Relaxed structures from a DFT study of Mo on Ge's site in Ge4SeS3 (P-1)

They can include metastable forms and reference structures, such as a clean host or a free molecule. Learned potentials proposed many of the starting structures, and made any amorphous part.

A periodic cell (Ge31MoS24Se8, charge +4), relaxed in r2SCAN+rVV10 with forces of up to 0.16 eV/Å left:
64
Lattice="2.3529 -11.3034 -0.0003 -11.5463 -0.0593 -0.0006 -3.515 2.8268 -10.6645" pbc="T T T"
Ge -1.44 -7.437 -10.108
Ge -10.367 -4.218 -10.063
S -12.754 -4.993 -9.364
Ge -7.931 -1.737 -9.434
Ge -5.702 0.947 -9.371
S -3.609 -7.939 -9.256
Ge -6.89 -7.385 -9.327
Ge -11.487 1.051 -9.264
S -10.346 -1.989 -9.243
Ge -2.184 -1.791 -9.225
Ge -4.446 -4.658 -9.117
S -9.302 -7.794 -9.044
S -8.046 0.624 -9.043
S -6.867 -4.982 -8.85
S -4.511 -2.27 -8.904
S -13.849 0.548 -8.916
Mo -1.063 -5.026 -7.205
Se -0.821 -7.545 -7.099
S -10.225 -4.831 -7.11
S -5.177 0.643 -6.968
Se -6.304 -7.808 -6.872
S -3.479 -5.191 -6.863
Se -7.499 -2.139 -6.898
S -10.9 0.597 -6.931
Ge -3.747 -7.581 -6.833
Ge -9.871 -7.216 -6.833
Se -1.472 -2.534 -6.832
Ge -10.611 -1.809 -6.811
Ge -7.559 -4.595 -6.563
Ge -8.524 0.974 -6.641
Ge -2.879 1.057 -6.59
Ge -4.992 -1.766 -6.544
Ge -9.842 -9.56 -3.959
Ge -4.112 -9.53 -4.014
Ge -5.33 -3.878 -3.958
Ge -8.843 -1.161 -3.994
Ge -7.673 -6.846 -3.927
Ge -1.968 -6.709 -3.859
Ge -11.139 -3.843 -3.865
Ge -3.111 -1.095 -3.941
S -1.75 -9.117 -3.673
Se -10.982 -6.379 -3.674
Se -5.197 -6.405 -3.669
Se -12.141 -0.773 -3.676
Se -6.344 -0.749 -3.721
S -7.489 -9.231 -3.638
S -8.752 -3.558 -3.633
S -2.978 -3.478 -3.604
S -4.583 -9.213 -1.596
S 1.091 -9.136 -1.553
S -5.818 -3.53 -1.622
S -9.22 -0.735 -1.579
S -3.501 -0.655 -1.612
S -8.111 -6.31 -1.518
S -2.375 -6.307 -1.461
S -0.064 -3.438 -1.463
Ge -6.956 -9.632 -1.316
Ge -1.351 -9.554 -1.309
Ge -4.685 -6.854 -1.258
Ge -8.2 -3.836 -1.279
Ge -11.54 -1.124 -1.282
Ge 0.996 -6.676 -1.215
Ge -2.497 -3.843 -1.235
Ge -5.858 -1.115 -1.213

A periodic cell (Ge31MoS24Se8, charge +2, atomic moments summing to 1.8 μB), relaxed in r2SCAN+rVV10 with forces of up to 0.11 eV/Å left:
64
Lattice="2.3529 -11.3034 -0.0003 -11.5463 -0.0593 -0.0006 -3.515 2.8268 -10.6645" pbc="T T T"
Ge -1.28 -7.403 -9.767
Ge -10.298 -4.537 -9.586
Ge -6.883 -7.398 -9.386
Ge -7.989 -1.766 -9.438
Ge -5.723 0.984 -9.383
S -12.712 -4.989 -9.274
Ge -2.213 -1.801 -9.261
Ge -11.48 0.988 -9.289
S -3.531 -7.897 -9.174
Ge -4.508 -4.653 -9.238
S -9.252 -7.877 -9.074
S -10.365 -2.16 -9.132
S -8.086 0.633 -9.061
S -4.562 -2.244 -8.996
S -6.932 -4.982 -8.924
S -13.862 0.546 -8.943
Se -0.684 -7.607 -7.135
S -10.098 -4.991 -7.119
Mo -1.233 -4.976 -6.971
S -10.929 0.587 -6.957
S -5.21 0.616 -6.994
Se -6.343 -7.803 -6.922
S -3.691 -5.126 -6.945
Se -7.511 -2.131 -6.907
Ge -9.724 -7.376 -6.77
Se -1.571 -2.431 -6.829
Ge -3.81 -7.513 -6.738
Ge -10.671 -1.815 -6.723
Ge -8.553 0.985 -6.664
Ge -7.581 -4.613 -6.603
Ge -4.994 -1.798 -6.63
Ge -2.913 1.063 -6.609
Ge -9.881 -9.534 -3.951
Ge -4.161 -9.49 -3.995
Ge -5.329 -3.857 -3.966
Ge -8.842 -1.129 -3.986
Ge -7.686 -6.786 -3.933
Ge -1.908 -6.657 -3.948
Ge -11.106 -3.854 -3.92
Ge -3.109 -1.066 -3.945
S -1.786 -9.06 -3.718
Se -10.928 -6.388 -3.746
Se -5.169 -6.379 -3.742
Se -12.142 -0.762 -3.672
Se -6.341 -0.717 -3.721
S -7.52 -9.192 -3.639
S -8.74 -3.53 -3.643
S -2.975 -3.448 -3.624
S -4.603 -9.174 -1.601
S 1.113 -9.118 -1.579
S -8.082 -6.351 -1.554
S -2.308 -6.28 -1.59
S -5.812 -3.52 -1.601
S -9.212 -0.711 -1.586
S -3.502 -0.617 -1.609
S -0.027 -3.448 -1.536
Ge -6.97 -9.592 -1.307
Ge -1.301 -9.497 -1.332
Ge -4.681 -6.751 -1.268
Ge -10.494 -6.746 -1.263
Ge -8.186 -3.925 -1.27
Ge -2.438 -3.853 -1.278
Ge -11.539 -1.114 -1.248
Ge -5.862 -1.094 -1.226

A periodic cell (Ge31MoS24Se8, atomic moments summing to 1.7 μB), relaxed in r2SCAN+rVV10 with forces of up to 0.13 eV/Å left:
64
Lattice="2.3529 -11.3034 -0.0003 -11.5463 -0.0593 -0.0006 -3.515 2.8268 -10.6645" pbc="T T T"
Ge -6.792 -7.448 -9.419
Ge -8.041 -1.797 -9.405
Ge -11.431 0.968 -9.361
Ge -5.681 1.092 -9.352
Ge -2.176 -1.845 -9.285
Ge -1.106 -7.175 -9.22
Ge -10.463 -4.666 -9.152
Ge -4.4 -4.648 -9.216
S -9.176 -7.903 -9.105
S -6.813 -5.027 -9.055
S -4.579 -2.212 -9.094
S -13.814 0.547 -9.07
S -8.079 0.639 -9.084
S -3.452 -7.792 -8.998
S -10.41 -2.226 -9.011
S -12.7 -4.969 -8.313
S -10.905 0.622 -7.004
S -5.139 0.643 -7.026
Se -6.35 -7.828 -6.931
Se -0.493 -7.84 -6.884
S -9.635 -5.101 -6.942
Se -7.497 -2.173 -6.942
S -4.036 -4.984 -6.808
Se -1.752 -2.053 -6.764
Ge -4.997 -1.755 -6.752
Ge -9.516 -7.519 -6.735
Ge -7.288 -4.701 -6.68
Ge -10.801 -1.767 -6.652
Ge -8.534 0.962 -6.71
Ge -2.748 0.953 -6.701
Ge -3.857 -7.367 -6.616
Mo -1.871 -4.432 -5.829
Ge -1.793 -6.572 -4.106
Ge -11.247 -4.092 -4.115
Ge -5.459 -3.88 -4.073
Ge -9.902 -9.544 -4
Ge -4.172 -9.462 -4.023
Ge -7.693 -6.801 -3.988
Ge -8.935 -1.116 -4.018
Ge -3.126 -0.965 -4.049
S -1.803 -9.027 -3.769
S -8.868 -3.538 -3.773
S -3.03 -3.453 -3.806
Se -6.401 -0.706 -3.788
S -7.534 -9.194 -3.691
Se -10.856 -6.518 -3.73
Se -5.191 -6.387 -3.749
Se -12.145 -0.765 -3.748
S -2.311 -6.249 -1.77
S -0.096 -3.537 -1.784
S -5.875 -3.513 -1.69
S -3.533 -0.613 -1.671
S -4.604 -9.171 -1.631
S 1.155 -9.177 -1.612
S -8.061 -6.356 -1.6
S -9.267 -0.719 -1.63
Ge -1.265 -9.475 -1.398
Ge -8.272 -3.926 -1.4
Ge -2.443 -3.881 -1.414
Ge -7.015 -9.584 -1.319
Ge -4.675 -6.757 -1.283
Ge -11.637 -1.158 -1.287
Ge -5.908 -1.083 -1.315
Ge -10.42 -6.824 -1.234

A periodic cell (Ge31MoS24Se8, charge -2), relaxed in r2SCAN+rVV10 with forces of up to 0.24 eV/Å left:
64
Lattice="2.3529 -11.3034 -0.0003 -11.5463 -0.0593 -0.0006 -3.515 2.8268 -10.6645" pbc="T T T"
Ge -6.755 -7.462 -9.42
Ge -8.005 -1.829 -9.408
Ge -11.405 0.959 -9.366
Ge -13.633 -1.941 -9.29
Ge -5.633 1.077 -9.344
Ge -1.073 -7.146 -9.203
Ge -4.34 -4.69 -9.201
S -9.147 -7.91 -9.11
S -6.773 -5.05 -9.074
Ge -10.483 -4.688 -9.117
S -4.505 -2.255 -9.094
S -13.771 0.511 -9.082
S -8.038 0.611 -9.081
S -3.412 -7.807 -8.981
S -10.385 -2.241 -8.985
S -12.7 -4.969 -8.208
S -10.879 0.619 -7.011
S -5.084 0.607 -7.026
Se -6.323 -7.851 -6.935
Se -0.447 -7.891 -6.91
S -9.582 -5.123 -6.948
Se -7.437 -2.203 -6.949
S -4.083 -4.972 -6.782
Ge -4.928 -1.798 -6.765
Ge -9.483 -7.534 -6.734
Ge -7.226 -4.729 -6.679
Se -1.742 -2.026 -6.75
Ge -8.511 0.948 -6.711
Ge -2.689 0.906 -6.692
Ge -3.81 -7.33 -6.587
Ge -10.798 -1.787 -6.633
Mo -1.9 -4.387 -5.751
Ge -1.742 -6.378 -4.245
Ge -11.435 -4.16 -4.245
Ge -9.944 -9.53 -3.97
Ge -4.13 -9.455 -4.015
Ge -7.711 -6.774 -3.97
Ge -5.522 -3.843 -4.044
Ge -8.971 -1.145 -3.999
Ge -3.194 -0.944 -4.037
S -3.096 -3.399 -3.896
S -1.804 -9.033 -3.76
S -8.911 -3.515 -3.756
Se -6.418 -0.715 -3.784
S -7.56 -9.179 -3.685
Se -10.837 -6.522 -3.69
Se -5.217 -6.367 -3.741
Se -12.192 -0.748 -3.745
S -2.342 -6.187 -1.839
S -0.193 -3.529 -1.832
S -5.906 -3.511 -1.667
S -3.559 -0.614 -1.651
S -4.61 -9.167 -1.628
S 1.134 -9.175 -1.591
S -8.082 -6.333 -1.587
S -9.297 -0.709 -1.615
Ge -2.532 -3.84 -1.471
Ge -1.306 -9.461 -1.429
Ge -8.338 -3.898 -1.419
Ge -7.033 -9.571 -1.325
Ge -4.654 -6.739 -1.296
Ge -5.927 -1.084 -1.318
Ge -0.139 -1.127 -1.297
Ge -10.456 -6.804 -1.209

A periodic cell (Ge31MoS24Se8, charge -1, atomic moments summing to 0.9 μB), relaxed in r2SCAN+rVV10 with forces of up to 0.24 eV/Å left:
64
Lattice="2.3529 -11.3034 -0.0003 -11.5463 -0.0593 -0.0006 -3.515 2.8268 -10.6645" pbc="T T T"
Ge -6.778 -7.455 -9.419
Ge -8.015 -1.819 -9.409
Ge -11.416 0.968 -9.365
Ge -13.669 -1.931 -9.275
Ge -5.65 1.077 -9.348
Ge -1.091 -7.136 -9.212
Ge -4.363 -4.674 -9.195
S -9.163 -7.904 -9.102
S -6.793 -5.04 -9.069
Ge -10.479 -4.67 -9.141
S -4.53 -2.24 -9.077
S -13.791 0.535 -9.086
S -8.052 0.62 -9.088
S -3.433 -7.798 -9.009
S -10.393 -2.227 -9.004
S -12.713 -4.945 -8.266
S -9.612 -5.101 -6.951
S -10.882 0.621 -7.01
S -5.105 0.624 -7.025
Se -0.487 -7.85 -6.898
Se -6.332 -7.842 -6.932
Se -7.461 -2.19 -6.946
S -4.05 -4.99 -6.791
Se -1.737 -2.028 -6.752
Ge -9.516 -7.512 -6.732
Ge -7.257 -4.718 -6.691
Ge -10.786 -1.774 -6.653
Ge -4.959 -1.779 -6.746
Ge -2.712 0.945 -6.716
Ge -8.514 0.952 -6.716
Ge -3.832 -7.364 -6.626
Mo -1.898 -4.376 -5.732
Ge -1.728 -6.45 -4.179
Ge -11.37 -4.172 -4.205
Ge -5.504 -3.858 -4.055
Ge -9.921 -9.548 -3.983
Ge -4.142 -9.455 -4.023
Ge -7.695 -6.796 -3.974
Ge -8.957 -1.142 -4.016
Ge -3.179 -0.94 -4.03
S -1.797 -9.026 -3.768
S -8.897 -3.536 -3.78
S -3.094 -3.408 -3.826
Se -6.412 -0.712 -3.789
S -7.544 -9.194 -3.688
Se -10.833 -6.536 -3.702
Se -5.204 -6.379 -3.74
Se -12.175 -0.764 -3.744
S -2.321 -6.213 -1.808
S -0.156 -3.541 -1.813
S -5.909 -3.51 -1.675
S -3.553 -0.61 -1.654
S -4.602 -9.173 -1.631
S 1.145 -9.182 -1.601
S -8.072 -6.348 -1.589
S -9.281 -0.722 -1.628
Ge -1.288 -9.461 -1.418
Ge -8.321 -3.91 -1.427
Ge -2.483 -3.864 -1.417
Ge -7.019 -9.585 -1.324
Ge -4.654 -6.752 -1.287
Ge -11.661 -1.187 -1.295
Ge -5.929 -1.079 -1.317
Ge -10.43 -6.826 -1.208

A periodic cell (Ge31MoS24Se8, charge +1, atomic moments summing to 2.6 μB), relaxed in r2SCAN+rVV10 with forces of up to 0.11 eV/Å left:
64
Lattice="2.3529 -11.3034 -0.0003 -11.5463 -0.0593 -0.0006 -3.515 2.8268 -10.6645" pbc="T T T"
Ge -1.191 -7.4 -9.692
Ge -10.321 -4.548 -9.563
Ge -6.866 -7.395 -9.375
Ge -8.006 -1.767 -9.429
Ge -5.709 1 -9.376
Ge -2.209 -1.8 -9.316
Ge -11.482 1.004 -9.312
S -12.703 -5.019 -9.23
Ge -4.498 -4.657 -9.22
S -9.241 -7.86 -9.078
S -3.499 -7.884 -9.135
S -10.386 -2.161 -9.122
S -8.088 0.639 -9.065
S -4.577 -2.25 -9.015
S -13.866 0.572 -8.982
S -6.93 -4.985 -8.914
Se -0.66 -7.622 -7.077
S -10.089 -4.988 -7.101
S -10.934 0.612 -6.976
S -5.197 0.62 -6.989
Se -6.342 -7.801 -6.912
S -3.709 -5.116 -6.919
Mo -1.247 -4.936 -6.879
Se -1.618 -2.365 -6.857
Se -7.521 -2.121 -6.906
Ge -9.705 -7.376 -6.762
Ge -3.81 -7.506 -6.726
Ge -10.722 -1.791 -6.72
Ge -4.992 -1.795 -6.653
Ge -8.56 0.986 -6.679
Ge -7.587 -4.604 -6.595
Ge -2.88 1.052 -6.643
Ge -4.16 -9.499 -3.99
Ge -1.895 -6.684 -3.954
Ge -5.327 -3.86 -3.969
Ge -8.858 -1.113 -3.977
Ge -3.097 -1.076 -3.955
Ge -9.896 -9.537 -3.949
Ge -7.693 -6.778 -3.927
Ge -11.117 -3.884 -3.948
S -1.781 -9.081 -3.716
Se -10.918 -6.413 -3.736
Se -5.175 -6.381 -3.736
S -8.755 -3.524 -3.672
Se -12.127 -0.762 -3.738
Se -6.345 -0.725 -3.733
S -7.533 -9.181 -3.643
S -2.972 -3.467 -3.638
S -4.598 -9.171 -1.599
S 1.132 -9.131 -1.568
S -2.303 -6.299 -1.603
S -5.809 -3.515 -1.607
S -0.023 -3.503 -1.593
S -9.241 -0.703 -1.589
S -3.49 -0.623 -1.602
S -8.088 -6.337 -1.549
Ge -6.977 -9.594 -1.305
Ge -1.282 -9.506 -1.326
Ge -4.675 -6.753 -1.262
Ge -8.194 -3.902 -1.29
Ge -2.425 -3.874 -1.295
Ge -11.608 -1.141 -1.271
Ge -10.486 -6.755 -1.242
Ge -5.857 -1.087 -1.241

A periodic cell (Ge31MoS24Se8, charge +3, atomic moments summing to 1 μB), relaxed in r2SCAN+rVV10 with forces of up to 0.11 eV/Å left:
64
Lattice="2.3529 -11.3034 -0.0003 -11.5463 -0.0593 -0.0006 -3.515 2.8268 -10.6645" pbc="T T T"
Ge -1.364 -7.407 -9.961
Ge -10.415 -4.305 -9.983
Ge -7.957 -1.75 -9.433
Ge -5.709 0.967 -9.375
Ge -6.853 -7.399 -9.338
S -12.817 -4.965 -9.339
Ge -11.458 1.019 -9.28
S -3.552 -7.927 -9.197
S -10.352 -2.059 -9.209
Ge -2.199 -1.77 -9.248
S -9.223 -7.858 -9.057
Ge -4.474 -4.656 -9.135
S -8.061 0.625 -9.053
S -4.544 -2.255 -8.952
S -6.89 -4.987 -8.87
S -13.847 0.571 -8.944
Se -0.69 -7.583 -7.201
S -10.171 -4.959 -7.216
Mo -1.146 -4.968 -7.131
S -5.194 0.627 -6.988
Se -6.3 -7.803 -6.88
S -3.583 -5.16 -6.882
Se -7.512 -2.132 -6.91
S -10.905 0.59 -6.946
Ge -9.76 -7.311 -6.785
Se -1.519 -2.439 -6.848
Ge -10.636 -1.821 -6.762
Ge -3.747 -7.563 -6.748
Ge -7.659 -4.605 -6.598
Ge -4.988 -1.784 -6.597
Ge -8.532 0.981 -6.648
Ge -2.892 1.104 -6.627
Ge -9.867 -9.548 -3.957
Ge -4.125 -9.531 -4.011
Ge -8.836 -1.141 -3.994
Ge -7.676 -6.821 -3.93
Ge -1.959 -6.708 -3.895
Ge -5.324 -3.874 -3.945
Ge -11.127 -3.847 -3.901
Ge -3.108 -1.084 -3.932
S -1.763 -9.107 -3.679
Se -10.971 -6.384 -3.718
Se -12.135 -0.768 -3.658
Se -6.335 -0.747 -3.704
S -7.505 -9.211 -3.631
Se -5.191 -6.404 -3.649
S -8.753 -3.539 -3.631
S -2.969 -3.467 -3.592
S -4.583 -9.209 -1.594
S 1.101 -9.126 -1.561
S -5.822 -3.523 -1.601
S -9.224 -0.723 -1.581
S -3.496 -0.641 -1.593
S -8.116 -6.313 -1.515
S -2.349 -6.309 -1.496
S -0.056 -3.448 -1.501
Ge -6.956 -9.621 -1.31
Ge -1.321 -9.535 -1.301
Ge -8.204 -3.849 -1.261
Ge -4.674 -6.843 -1.232
Ge 0.995 -6.68 -1.244
Ge -2.476 -3.855 -1.237
Ge -11.546 -1.122 -1.248
Ge -5.855 -1.105 -1.195

A periodic cell (Ge31MoS24Se8, charge +4), relaxed in r2SCAN+rVV10 with forces of up to 0.11 eV/Å left:
64
Lattice="2.3529 -11.3034 -0.0003 -11.5463 -0.0593 -0.0006 -3.515 2.8268 -10.6645" pbc="T T T"
Mo -12.436 -7.439 -9.893
Ge -7.027 -7.239 -9.77
Ge -4.646 -4.498 -9.611
Ge -2.394 -1.73 -9.552
Ge -7.982 -1.76 -9.397
Ge -5.661 0.795 -9.356
Ge -11.581 1.048 -9.419
S -3.158 -8.043 -9.335
S -9.775 -7.822 -9.267
S -12.382 -5.191 -9.316
Ge -9.999 -4.533 -9.334
S -13.967 0.601 -9.177
S -6.949 -4.926 -9.126
S -10.333 -2.185 -9.072
S -4.684 -2.169 -9.092
S -8.055 0.621 -9.094
Se -6.397 -7.773 -7.271
Se -0.761 -7.709 -7.278
S -3.902 -5.102 -7.304
Se -1.768 -2.154 -7.118
S -11.012 0.686 -7.067
Ge -3.84 -7.459 -7.019
S -9.753 -5.012 -6.973
S -5.199 0.622 -6.971
Ge -1.602 -4.701 -6.937
Se -7.51 -2.18 -6.888
Ge -9.781 -7.423 -6.844
Ge -8.63 1.062 -6.776
Ge -2.871 1.061 -6.766
Ge -7.355 -4.712 -6.66
Ge -10.828 -1.717 -6.748
Ge -5.017 -1.794 -6.629
Ge -8.719 -1.213 -4.164
Ge -5.324 -3.844 -3.979
Ge -7.78 -6.715 -3.894
Ge -3.064 -1.05 -3.934
Ge -4.031 -9.511 -3.817
Ge -11.083 -3.918 -3.837
Ge -9.968 -9.499 -3.738
Ge -1.875 -6.803 -3.723
Se -5.256 -6.373 -3.746
S -2.941 -3.464 -3.687
Se -6.245 -0.732 -3.712
S -7.614 -9.154 -3.551
S -8.693 -3.591 -3.616
Se -12.094 -0.692 -3.601
S -1.743 -9.131 -3.168
Se -10.99 -6.38 -3.198
S -9.099 -0.784 -1.723
S -5.768 -3.546 -1.582
S -4.817 -9.125 -1.461
S -8 -6.334 -1.489
S -2.46 -6.209 -1.492
S -0.063 -3.335 -1.477
S -3.409 -0.786 -1.53
Ge -7.063 -9.796 -1.357
Ge -8.144 -3.907 -1.25
Ge -2.545 -3.758 -1.301
S 1.303 -9.269 -1.192
Ge -4.844 -6.611 -1.23
Ge -5.814 -1.154 -1.214
Ge -11.382 -1.065 -1.241
Ge -1.116 -9.816 -0.832
Ge -10.193 -6.873 -0.765

A periodic cell (Ge31MoS24Se8, charge +2, atomic moments summing to 1.8 μB), relaxed in r2SCAN+rVV10:
64
Lattice="2.3529 -11.3034 -0.0003 -11.5463 -0.0593 -0.0006 -3.515 2.8268 -10.6645" pbc="T T T"
Mo -1.291 -7.214 -10.054
Ge -6.796 -7.468 -9.396
Ge -10.267 -4.614 -9.389
Ge -4.533 -4.608 -9.37
Ge -7.999 -1.79 -9.411
Ge -2.21 -1.791 -9.404
Ge -5.7 1.023 -9.384
Ge -11.397 0.94 -9.313
S -3.477 -7.853 -9.206
S -12.676 -4.996 -9.223
S -9.143 -7.934 -9.102
S -6.896 -5.033 -9.056
S -4.59 -2.202 -9.064
S -13.8 0.532 -9.106
S -10.353 -2.218 -9.043
S -8.071 0.607 -9.05
Se -0.605 -7.737 -7.526
S -9.77 -5.055 -7.053
S -3.947 -5.053 -7.036
S -5.14 0.651 -7.036
Se -6.297 -7.85 -6.903
Se -7.469 -2.181 -6.938
Se -1.728 -2.175 -6.938
S -10.905 0.562 -6.95
Ge -9.739 -7.466 -6.808
Ge -3.747 -7.448 -6.797
Ge -1.582 -4.726 -6.8
Ge -2.796 1.152 -6.805
Ge -7.392 -4.713 -6.694
Ge -10.778 -1.835 -6.68
Ge -4.967 -1.749 -6.699
Ge -8.53 0.94 -6.668
Ge -5.312 -3.848 -3.988
Ge -8.824 -1.175 -4.034
Ge -9.889 -9.519 -3.87
Ge -4.208 -9.496 -3.913
Ge -7.705 -6.778 -3.928
Ge -1.945 -6.707 -3.927
Ge -11.098 -3.885 -3.944
Ge -3.089 -1.041 -3.948
Se -10.991 -6.394 -3.652
Se -5.197 -6.372 -3.702
Se -6.351 -0.726 -3.705
S -1.834 -9.094 -3.594
S -8.734 -3.558 -3.643
S -2.959 -3.439 -3.614
Se -12.128 -0.707 -3.588
S -7.545 -9.19 -3.504
S -8.067 -6.332 -1.551
S -2.354 -6.252 -1.574
S -5.801 -3.533 -1.614
S -9.185 -0.776 -1.622
S -3.514 -0.66 -1.592
S -4.735 -9.176 -1.496
S -0.06 -3.388 -1.533
S 1.119 -9.121 -1.44
Ge -8.169 -3.929 -1.271
Ge -2.467 -3.835 -1.256
Ge -7.043 -9.733 -1.22
Ge -1.338 -9.565 -1.221
Ge -4.73 -6.706 -1.201
Ge -11.504 -1.09 -1.185
Ge -5.869 -1.131 -1.214
Ge -10.424 -6.695 -1.118

A periodic cell (Ge31MoS24Se8, atomic moments summing to 1.7 μB), relaxed in r2SCAN+rVV10 with forces of up to 0.12 eV/Å left:
64
Lattice="2.3529 -11.3034 -0.0003 -11.5463 -0.0593 -0.0006 -3.515 2.8268 -10.6645" pbc="T T T"
Mo -1.319 -7.199 -10.154
Ge -10.358 -4.608 -9.465
Ge -5.704 1.091 -9.466
Ge -6.763 -7.463 -9.426
Ge -13.731 -1.878 -9.39
Ge -8.005 -1.796 -9.418
Ge -4.514 -4.613 -9.349
Ge -11.325 0.913 -9.304
S -3.486 -7.833 -9.204
S -12.721 -4.986 -9.223
S -9.088 -7.951 -9.107
S -6.894 -5.039 -9.069
S -10.383 -2.191 -9.08
S -4.585 -2.196 -9.074
S -13.737 0.517 -9.116
S -8.089 0.612 -9.087
Se -0.584 -7.752 -7.617
S -9.795 -5.067 -7.11
S -5.133 0.669 -7.105
S -3.96 -5.039 -7.018
Se -6.259 -7.844 -6.928
Se -7.5 -2.173 -6.921
Se -1.716 -2.162 -6.899
S -10.865 0.563 -6.935
Ge -2.775 1.145 -6.853
Ge -9.742 -7.468 -6.846
Ge -3.734 -7.445 -6.79
Ge -1.573 -4.72 -6.795
Ge -7.428 -4.72 -6.731
Ge -10.736 -1.855 -6.706
Ge -4.974 -1.725 -6.729
Ge -8.474 0.942 -6.716
Ge -8.817 -1.172 -4.005
Ge -9.905 -9.532 -3.887
Ge -4.229 -9.49 -3.874
Ge -7.723 -6.811 -3.872
Ge -1.985 -6.687 -3.872
Ge -5.313 -3.864 -3.938
Ge -11.129 -3.844 -3.875
Ge -3.054 -1.064 -3.921
Se -11 -6.389 -3.691
Se -5.204 -6.403 -3.702
Se -6.325 -0.725 -3.733
S -1.846 -9.089 -3.596
S -8.724 -3.563 -3.643
S -2.936 -3.466 -3.61
Se -12.101 -0.709 -3.515
S -7.584 -9.206 -3.423
S -5.797 -3.527 -1.579
S -9.123 -0.802 -1.593
S -3.509 -0.648 -1.572
S -4.728 -9.186 -1.487
S 1.07 -9.086 -1.495
S -8.11 -6.332 -1.533
S -2.354 -6.291 -1.517
S -0.031 -3.421 -1.486
Ge -8.189 -3.904 -1.277
Ge -1.364 -9.547 -1.228
Ge -4.751 -6.754 -1.184
Ge 1.05 -6.611 -1.174
Ge -2.428 -3.849 -1.232
Ge -5.872 -1.111 -1.233
Ge -7.128 -9.8 -1.108
Ge -11.449 -1 -1.076

A periodic cell (Ge31MoS24Se8, charge -2), relaxed in r2SCAN+rVV10 with forces of up to 0.27 eV/Å left:
64
Lattice="2.3529 -11.3034 -0.0003 -11.5463 -0.0593 -0.0006 -3.515 2.8268 -10.6645" pbc="T T T"
Mo -1.308 -7.174 -10.176
Ge -10.367 -4.662 -9.466
Ge -5.662 1.113 -9.485
Ge -6.69 -7.509 -9.393
Ge -13.677 -1.928 -9.387
Ge -7.998 -1.808 -9.42
Ge -4.454 -4.671 -9.312
Ge -11.291 0.891 -9.293
S -3.516 -7.837 -9.22
S -12.721 -4.928 -9.227
S -9.017 -7.982 -9.063
S -10.359 -2.212 -9.065
S -4.538 -2.242 -9.055
S -13.689 0.472 -9.093
S -8.067 0.59 -9.081
S -6.844 -5.077 -9.038
Se -0.58 -7.769 -7.665
S -9.76 -5.083 -7.108
S -5.098 0.645 -7.123
S -3.891 -5.093 -6.992
Se -6.217 -7.877 -6.878
Se -7.458 -2.202 -6.926
Se -1.676 -2.198 -6.878
S -10.84 0.552 -6.924
Ge -2.735 1.149 -6.86
Ge -9.762 -7.5 -6.845
Ge -3.672 -7.517 -6.803
Ge -1.493 -4.758 -6.791
Ge -7.403 -4.749 -6.71
Ge -10.704 -1.859 -6.688
Ge -4.933 -1.736 -6.726
Ge -8.445 0.909 -6.705
Ge -8.864 -1.135 -3.97
Ge -7.748 -6.835 -3.865
Ge -1.991 -6.685 -3.902
Ge -5.334 -3.855 -3.926
Ge -3.042 -1.046 -3.9
Ge -9.982 -9.487 -3.786
Ge -4.259 -9.45 -3.845
Ge -11.182 -3.815 -3.848
Se -11.008 -6.379 -3.737
Se -5.225 -6.387 -3.676
Se -6.352 -0.699 -3.74
S -1.857 -9.084 -3.632
S -8.758 -3.538 -3.644
S -2.96 -3.459 -3.606
Se -12.12 -0.661 -3.469
S -7.657 -9.196 -3.393
S -5.821 -3.514 -1.577
S -9.133 -0.804 -1.583
S -3.542 -0.614 -1.575
S -4.744 -9.175 -1.494
S -8.15 -6.306 -1.545
S -2.34 -6.304 -1.54
S -0.053 -3.437 -1.502
S 1.019 -9.048 -1.366
Ge -1.407 -9.484 -1.255
Ge -8.227 -3.897 -1.287
Ge -4.734 -6.806 -1.177
Ge 0.984 -6.562 -1.219
Ge -2.385 -3.85 -1.239
Ge -5.894 -1.082 -1.247
Ge -7.332 -9.854 -0.979
Ge -11.449 -0.755 -0.96

A periodic cell (Ge31MoS24Se8, charge -1, atomic moments summing to 0.9 μB), relaxed in r2SCAN+rVV10 with forces of up to 0.12 eV/Å left:
64
Lattice="2.3529 -11.3034 -0.0003 -11.5463 -0.0593 -0.0006 -3.515 2.8268 -10.6645" pbc="T T T"
Mo -1.33 -7.185 -10.189
Ge -5.679 1.078 -9.455
Ge -6.745 -7.488 -9.386
Ge -10.358 -4.636 -9.439
Ge -13.691 -1.914 -9.37
Ge -8.003 -1.808 -9.409
Ge -4.475 -4.654 -9.324
Ge -11.321 0.905 -9.3
S -3.489 -7.859 -9.223
S -12.715 -4.954 -9.21
S -9.078 -7.955 -9.082
S -10.37 -2.211 -9.064
S -4.553 -2.233 -9.054
S -13.711 0.485 -9.093
S -8.073 0.594 -9.078
S -6.865 -5.059 -9.041
Se -0.598 -7.764 -7.63
S -9.778 -5.063 -7.088
S -5.117 0.646 -7.098
S -3.911 -5.072 -7.002
Se -6.254 -7.869 -6.89
Se -7.468 -2.195 -6.918
Se -1.689 -2.192 -6.876
S -10.853 0.568 -6.933
Ge -9.771 -7.477 -6.838
Ge -3.707 -7.481 -6.813
Ge -1.511 -4.753 -6.783
Ge -2.754 1.143 -6.85
Ge -7.41 -4.74 -6.706
Ge -10.72 -1.846 -6.688
Ge -4.943 -1.74 -6.716
Ge -8.464 0.92 -6.705
Ge -8.835 -1.156 -4
Ge -9.95 -9.519 -3.854
Ge -4.244 -9.474 -3.852
Ge -7.731 -6.829 -3.865
Ge -1.991 -6.686 -3.887
Ge -5.32 -3.857 -3.929
Ge -3.035 -1.059 -3.915
Ge -11.166 -3.809 -3.838
Se -11.012 -6.369 -3.711
Se -5.214 -6.389 -3.683
Se -6.335 -0.711 -3.734
S -1.848 -9.09 -3.611
S -8.745 -3.547 -3.64
S -2.943 -3.468 -3.604
Se -12.107 -0.671 -3.487
S -7.622 -9.21 -3.41
S -5.807 -3.528 -1.575
S -9.122 -0.814 -1.591
S -3.523 -0.632 -1.577
S -4.733 -9.198 -1.479
S -8.136 -6.315 -1.541
S -2.345 -6.298 -1.526
S -0.04 -3.393 -1.474
S 1.048 -9.036 -1.437
Ge -8.205 -3.899 -1.281
Ge -1.383 -9.515 -1.242
Ge -4.735 -6.792 -1.176
Ge 1.002 -6.564 -1.2
Ge -2.393 -3.842 -1.229
Ge -5.876 -1.103 -1.237
Ge -7.23 -9.859 -1.071
Ge -11.427 -0.81 -0.975
